BaLa2Zn3 intermetallic in P4/mmm was studied in r2SCAN, where its mean Ba Bader volume equals 30.2 Å³, its mean La Bader volume equals 26.1 Å³ and its mean Zn Bader volume equals 29.8 Å³.
Within r2SCAN, AgMnSe2 (silver manganese selenide) in P-3m1 is found to have a mean Ag Bader volume of 18.6 Å³, a mean Mn Bader volume of 11.4 Å³ and a mean Se Bader volume of 25.6 Å³.
Within r2SCAN, ZrTi2Ta intermetallic in P4/mmm is found to have a mean Zr Bader volume of 21.9 Å³, a mean Ti Bader volume of 14.7 Å³ and a mean Ta Bader volume of 25.8 Å³.
ScZrCo4 intermetallic in F-43m was studied in r2SCAN, where its mean Sc Bader volume equals 10.4 Å³, its mean Zr Bader volume equals 14.1 Å³ and its mean Co Bader volume equals 14.5 Å³.